Simulation summary

Within ωB97M-V//ωB97X-D3(BJ), the gas-phase dissociative ionization e⁻ + Ge(allyl)Cl3 → GeCl3⁺ + allyl + 2 e⁻ (remark: not checked against measurements) is found to have an E_th (thermochemical, 0 K) of 11.15 eV.

Within r²SCAN+rVV10, the reaction RuCp2 → C10H9Ru* + H* (by C-H scission, with the H going to the surface's N; RuCp2 = bis(cyclopentadienyl)ruthenium) at a full inhibitor layer of acetic acid (bound by AcOH → C2H3O2* + ½ H2; 5.6 per nm²), less one molecule per cell, on clean TiN(100) (in-plane cell area 1.78 nm²) (remark: not checked against measurements) is found to have an energy of the transition state with respect to the separated reactants of 0.73 eV, an activation barrier relative to the adsorbed state of 1.85 eV, an inhibitor-induced shift in transition-state energy (inhibited minus uninhibited surface, each at its best site) of 0.49 eV and an energy of the adsorbed products relative to the separated reactants of 0.51 eV.

The reaction AsH3(g) → AsH2* + H* (dissociative adsorption) at the two atoms of one dimer (bare Ge and bare Ge) on clean Si0.5Ge0.5(001)-(2×1) surface of a layer commensurate with the silicon lattice (−2.0% in-plane strain) (in-plane supercell area 2.36 nm²) was studied in r²SCAN+rVV10 (remark: this method missed its lab check on barriers; one random arrangement of the alloy), where its E_a from the adsorbed state equals 0.78 eV, its E_TS − E(separated reactants) equals -0.08 eV and its reverse barrier equals 1.67 eV.

a free-standing (210) film of 16 cation layers cut from rock salt (Fm-3m) MgO (2×1 cell, with 2 H2O taken up on each face per 39 Å² cell) was studied in r²SCAN+rVV10 (remark: this method missed its lab check), where its E_surf (mean of both faces, relative to the crystal and free H2O at 0 K) equals 0.34 J/m2 and its total-energy change on adsorption per H2O added to the pristine slab (negative if stabilizing) equals -2.110 eV.

the gas-phase ion-pair formation e⁻ + WF5(OEt) → WF4(OEt)⁺ + F⁻ + e⁻ was studied in B2GP-PLYP-D3(BJ)//ωB97X-D3(BJ) (remark: not checked against measurements), where its E_th (thermochemical, 0 K) equals 9.29 eV.

Within PBE0-D3(BJ), the gas-phase reaction Sc(OEt)3 + NH3 → Sc(NH2)(OEt)2 + EtOH (remark: not checked against measurements; the saddle lies below the separated products; the reactants first form a complex; the barrier from the reactants' complex may be much higher) is found to have a single-step enthalpy barrier at 298 K from separated reactants of -32.6 kJ mol⁻¹ and an entropic term ΔS‡ of the one-step barrier at 298 K and 1 bar, measured from separated reactants of -170 J/(mol K).

Within CCSD(T)//ωB97X-D3(BJ), the dissociation of an isolated GeHI2 molecule into GeI2 and H⁻ upon capture of a free electron (remark: not checked against measurements) is found to have an E_th (thermochemical, 0 K) of 0.78 eV.

tetragonal (P42/nmc) Hf0.5Zr0.5O2 with La on 6.25% of the cation sites and compensating vacancies on 1.56% of the O sites (clamped to the polar phase's (111) plane at +3% biaxial strain, in its own lowest orientation, one quasi-random Hf15Zr15La2O63 cell) was studied in HSE06 on r²SCAN+rVV10 geometries (remark: not checked against measurements; the tetragonal cell is distorted, and is tetragonal only on average), where its E_HOMO − E_HOMO(polar Pca2_1 film), anion-aligned equals 0.01 eV and its conduction-band offset relative to the polar Pca21 film (anion-aligned) equals 0.41 eV.

The reaction [CH3O3S]* + MoCl5 → Cl* + [CH3O3S]MoCl4 at a full inhibitor layer of methanesulfonic acid (bound by MeSO3H + OH* → CH3SO3* + H2O; 3.6 per nm²) on a-Al2O3 with a surface OH coverage of 7.2 per nm² (in-plane cell area 1.11 nm²) was studied in rev-vdW-DF2//r²SCAN+rVV10 (remark: not checked against measurements; from a constrained structure, not a true saddle; one patch of a glass that a learned potential made; the slab has a lower form; the true top may be higher), where its energy of the transition state with respect to the separated reactants equals 0.32 eV and its activation barrier relative to the adsorbed state equals 1.18 eV.

Within r²SCAN+rVV10, the reaction AlCH3(g) → AlCH3* (adsorption of a growth species) on clean GaN(000-1)-2×2 with Ga adatoms (1.05 nm² cell) (remark: not checked against measurements; a bond of the slab itself opens) is found to have an adsorption energy E_ads (negative if bound) of -5.32 eV.

Within rev-vdW-DF2, the reaction CH3CCH* → CH3CC* + H* on Si-terminated IrSi(011) (axes b < a < c) is found to have a C–H distance in the transition state, breaking bond of 1.46 Å, an imaginary frequency of the transition state (magnitude, rigid slab) of 747 cm^-1, a Bader charge on the adsorbate in the transition state (net) of -1.51 e and a zero-point vibrational energy correction to the forward reaction barrier of -0.14 eV.

Within ωB97M-V/SMD//B3LYP-D4 with 12 explicit outer waters, the reaction [WO2(OH)2(H2O)2] + C9H7NO ⇌ [WO2(C9H6NO)(OH)(H2O)] + 2 H2O in aqueous solution (ligand, in any protonation state: 8-hydroxyquinolinate) (remark: not checked against measurements, and ωB97M-V/SMD's mean absolute error on binding constants is 1.8 log units) is found to have a logarithm of the equilibrium constant (log_10 K) at 25 °C of 8.5 and a standard reaction Gibbs energy at 25 °C of -48.8 kJ mol⁻¹.

The reaction RuCpEt(CO)2 → Ru(C5H5)Et(CO)* + CO (RuCpEt(CO)2 = dicarbonyl(cyclopentadienyl)(ethyl)ruthenium) at a full inhibitor layer of acetic acid (bound by AcOH + NH2* → C2H3O2* + NH3; 4.3 per nm²) on amorphous Si3N4 with 4.3 NH2 and 4.3 NH per nm² (1.16 nm² cell, gas at 10 Pa) was studied in transition-state theory on HSE06-D3(BJ)//r²SCAN+rVV10 (remark: not checked against measurements; a higher saddle may lie on the way; its edge-sharing tetrahedra may be unusually reactive; no saddle was found; one patch of a glass that a learned potential made; the products lie above the transition state; the slab has a lower form; with estimated vibrations), where its common logarithm of the net per-site reaction rate in s⁻¹ at 150 °C, competition from other reactions ignored equals -29.4, its common logarithm of the net per-site reaction rate in s⁻¹ at 250 °C, competition from other reactions ignored equals -24.2 and its common logarithm of the net per-site reaction rate in s⁻¹ at 350 °C, competition from other reactions ignored equals -20.7.

A C atom (in C10H24MoN3; bonded to 3 H and C; one of 6 alike) of the adsorbed product of the step O-H* + Mo(NtBu)2(NMe2)2 → O-Mo(NtBu)2(NMe2)* + HNMe2 on (101) face of alpha-cristobalite SiO2 carrying 4.9 hydroxyls per square nanometre as single silanols (surface concentration Γ = 0.61 nm⁻²) was studied in r²SCAN ΔSCF on r²SCAN+rVV10 geometries (remark: not checked against measurements; the product may have lower forms), where its core-level C 1s binding-energy shift (relative to C bonded to 3 H and C in gaseous Mo(NtBu)2(NMe2)2) equals 0.07 eV, its initial-state part of the C 1s shift (relative to C bonded to 3 H and C in gaseous Mo(NtBu)2(NMe2)2) equals 0.60 eV and its final-state (screening) part of the C 1s shift (relative to C bonded to 3 H and C in gaseous Mo(NtBu)2(NMe2)2) equals -0.53 eV.

The Y_In defect in c-indium sesquioxide (charge +1, spin 1/2, on the In site with 6 O at a mean 2.19 Å, about C2 symmetry, nucleus: In with 6 O at 2.12 to 2.23 Å, 4.96 Å from the atom with the most spin, mean of 2 alike) was studied in DD-PBE0 on HSE06 geometries (remark: the isotropic part lacks core polarization), where its indium-115 isotropic HFC constant equals -14.7 MHz and its b(¹¹⁵In) (A∥ = a + 2b) equals 0.51 MHz.

Lu2NiSn6 (Cmmm, No. 65) (r2SCAN cell and atomic positions, with b > c > a) was studied in LAK, where its product of bulk resistivity and electron mean free path for current along a, with constant mean free path equals 13.5 ×10⁻¹⁶ Ω m², its ρ₀λ product along b (constant mean free path approximation) equals 43.9 ×10⁻¹⁶ Ω m², its ρλ along the c axis at constant λ equals 16.5 ×10⁻¹⁶ Ω m² and its resistivity scaling figure of merit ρλ (constant-λ approximation, from orientation-averaged σ) equals 19.0 ×10⁻¹⁶ Ω m².